- tetragonal Cu2CaGe2 (No. 139): r2SCAN with spin–orbit coupling (remark: not checked against measurements) SF, summed over both spins 24.4 Å⁻², Fermi velocity averaged over the Fermi surface 9.15 ×10⁵ m/s, electronic density of states at the Fermi energy, N(EF) 0.291 states/(eV atom)
- hexagonal Rh3Nb (No. 194): r2SCAN with spin–orbit coupling (remark: not checked against measurements) SF, summed over both spins 32.7 Å⁻², Fermi velocity averaged over the Fermi surface 5.39 ×10⁵ m/s, electronic density of states at the Fermi energy, N(EF) 0.590 states/(eV atom)
- LuPdIn (P-62m): LAK (remark: not checked against measurements) SF, summed over both spins 19.7 Å⁻², Fermi velocity averaged over the Fermi surface 5.54 ×10⁵ m/s, electronic density of states at the Fermi energy, N(EF) 0.629 states/(eV atom)
- Pd2In3 (P-3m1): RPBE (remark: not checked against measurements) SF, summed over both spins 19.8 Å⁻², Fermi velocity averaged over the Fermi surface 8.88 ×10⁵ m/s, electronic density of states at the Fermi energy, N(EF) 0.316 states/(eV atom)